DFT results

rVV10 gives the point defect Br_Te (site 4 of 4) in ordered Sn₀.₂Ge₀.₈S₀.₂Te₀.₈ (space group Cm) (1-in-12 replacement) a substitution energy of -0.1 eV.